Computed values

Calculations on K diffusion by exchange with a vacancy in titanium diboride (TiB2) (No. 191) (substituting for Ti, as a complex with a vacant Ti site) with r2SCAN meta-GGA (remark: not checked against measurements; may not be converged with the cell's size) yield a solute–vacancy binding enthalpy at 0 K (positive when the pair is bound) of -0.20 eV.
With binary-encounter-Bethe (BEB) theory on G0W0 levels//ωB97X-D3(BJ), we obtain for gaseous GeH3(SH) (name: (sulfanyl)germane) (remark: not checked against measurements) an electron energy at the peak of the ionisation cross section of 59 eV.
With HSE06 hybrid DFT, we obtain for interstitial Mo in cubic scandium oxide (remark: a lower state may be missing; less sure for a partly filled d or f shell; an unsure finite-size correction; the host's gap may be too narrow; this method missed its lab check) a (6+/5+) CTL above the VBM of 0.81 eV and a (6+/5+) CTL below the CBM of 4.90 eV.
With HSE06 on r2SCAN geometries, we obtain for a Ga atom (with a share of the trapped electrons; neighbours O at 1.87, 1.89 and 1.91 Å; nearest metal In at 2.74 Å; 1.62 Å from the defect) at an O vacancy (charge 0; the missing O was bonded to 1 In and 2 Ga; nearest metals Ga at 1.6 Å, Ga at 2.1 Å, In at 2.2 Å, Ga at 3.0 Å and Ga at 3.3 Å) in indium gallium oxide (amorphous, 1 In per 5 Ga) (remark: such values missed their lab check; a learned potential made the glass) a ⁷¹Ga quadrupole coupling C_Q (eQV_zz/h) of 24.6 MHz and an electric field gradient asymmetry parameter of 0.14.
Calculations on Cd incorporated on the Ga sublattice in monoclinic gallium oxide (charge +1, spin 1, on the Ga site with 6 O at a mean 2.00 Å, about Cs symmetry, nucleus: O with 3 Ga at 1.89 to 2.13 Å and 1 Cd at 2.13 Å, 2.99 Å from the atom with the most spin) with DD-PBE0 on HSE06 geometries (remark: the sign means little, as η is near 1) yield a quadrupolar coupling constant χ of oxygen-17 of 3.50 MHz.
With r2SCAN on HSE06 geometries, we obtain for Rh on Hf's site in monoclinic HfO2 (P21/c) (charge +1, spin 1, about C1 symmetry, nucleus: O with 1 Rh at 1.84 Å and 2 Hf at 2.31 to 2.33 Å, 1.84 Å from the atom with the most spin) (remark: in a test radical the isotropic part was over 25% off the all-electron value) a ¹⁷O A_iso of -25.2 MHz and a ¹⁷O anisotropic HFCC A_aniso (A∥ = A_iso + 2A_aniso) of -17.8 MHz.
With HSE06 on r2SCAN geometries, we obtain for an O atom (neighbours In at 2.19 Å (which has 6 O), In at 2.20 Å (5 O), In at 2.25 Å (6 O), In at 2.30 Å (6 O); 2.02 Å from the defect) at an O vacancy (charge +2; the missing O was bonded to 2 In and 2 Ga; nearest metals Ga at 2.3 Å, Ga at 2.3 Å, In at 2.4 Å, In at 2.4 Å and In at 3.6 Å) in indium gallium oxide (amorphous, 2 In per 1 Ga) (remark: such values missed their lab check; a learned potential made the glass) a C_Q(¹⁷O) of 3.34 MHz and an electric field gradient asymmetry parameter of 0.88.
With HSE06 hybrid DFT, we obtain for a vacancy of Ti in anatase TiO2 (I41/amd) (net spin 2 μB at charge 0 and 1 μB at charge -1, in a metastable form at charge 0) (remark: one charge is never the lowest (negative U); one vibration describes it poorly; the host also self-traps holes; from an extrapolated curve; such barriers missed their lab check, and real ones can be far lower) a classical activation energy for hole capture at charge -1, from the CC diagram of 0.02 eV and a nonradiative hole capture barrier in the Marcus approximation, charge state -1 before capture of 0.04 eV.
Calculations on the product complex for the gas-phase protonolysis reaction ReF6 + N2H4 → Re(NH2NH)F5 + HF (in the doublet electronic state) with PBE0-D3(BJ)//ωB97X-D3(BJ) (remark: not checked against measurements; spin-contaminated; strong spin-orbit coupling is left out) yield a ΔH(298 K) relative to separated reactants of -131.5 kJ/mol.
Calculations on Au incorporated on the Ge sublattice in rutile germanium dioxide (No. 136) (charge -1, spin 1, about D2h symmetry, nucleus: O with 2 Ge at 1.81 Å and 1 Au at 2.07 Å, 2.07 Å from the atom with the most spin, mean of 2 alike) with HSE06 hybrid DFT yield a ¹⁷O A_iso of -71.6 MHz, a ¹⁷O anisotropic HFCC A_aniso (A∥ = A_iso + 2A_aniso) of -10.2 MHz, a quadrupolar coupling constant χ of oxygen-17 of 8.32 MHz, an asymmetry parameter η of 0.13, an atomic spin population (Voronoi partitioning) of 0.120 electrons and a s-orbital spin population in the atom's PAW sphere of 0.016 electrons.
Calculations on the reaction Al(CH3)3(g) → Al(CH3)2* + CH3* (dissociative adsorption; the two halves go to neighbouring atoms of two dimers in one row) at whichever two nearby dimer atoms give the lowest path (bare Si and bare Si) on bare Si(001) slab with 2×1 surface periodicity (2.36 nm² supercell) with r2SCAN+rVV10 (remark: a state with two lone dangling bonds may have a lower, spin-polarized form) yield a final length of the Al-Si bond formed in the reaction of 2.45 Å and a final length of the C-Si bond formed in the reaction of 1.89 Å.
Calculations on a single Nb adatom on bare ZrN(100) with RPBE (remark: the same calculation in r2SCAN+rVV10 missed its lab check on barriers; the program warned about an electronic state) yield a minimum activation energy for surface diffusion by hopping of 1.142 eV.
Calculations on the 13 O atoms (those within 4 Å of the defect) at an O vacancy (charge 0; the missing O was bonded to 1 In and 2 Ga; nearest metals In at 1.3 Å, Ga at 1.8 Å, Ga at 2.4 Å, In at 3.3 Å and Zn at 3.5 Å) in non-crystalline In–Ga–Zn oxide with [In]:[Ga]:[Zn] = 2:3:1 with r2SCAN meta-GGA (remark: not checked against measurements; a learned potential made the glass) yield a mean O 1s ΔBE (initial state, same atoms, defective minus defect-free) of 0.07 eV.
Calculations on Ni(iPr-amd)2 adsorbed on Al/Ni-terminated NiAl(110) precovered with 2.4 CH3 per nm² (1.64 nm² cell, iPr-amd: N,N'-diisopropylacetamidinate) with optB88-vdW//rev-vdW-DF2 (remark: the same calculation in rev-vdW-DF2 missed its lab check on clean surfaces) yield a binding energy to the surface (negative if bound) of -2.72 eV.
With ωB97M-V/SMD//B3LYP-D4, we obtain for hydrolytic cleavage of the silicon–oxygen bond of the SiO2 model compound SiF3-OSi(OH)3 by H2O in an aqueous medium (neat H₂O, associative path, 6 added explicit H₂O) (remark: this method missed its lab check; in ωB97M-V/SMD it lies below a neighboring minimum, so is no barrier from that side) a G(TS2) − G(separated reactants) for H transfer at 25 °C of -7.6 kJ/mol.
Calculations on a w-AlN(0001) capacitor (Al(111) electrodes, shorted, V = 0) (8 cation planes thick, fcc Al strained to fit the film, abrupt single-domain model, polarized from bottom to top, with one N vacancy in the layer of cation plane 6 from the bottom, one per 58 Å², neutral cell) with LDA on r2SCAN+rVV10 geometries (remark: not checked against measurements; an electrode reconstructed) yield a formation energy of a vacancy with respect to N2 at 0 K, without correction of 5.69 eV.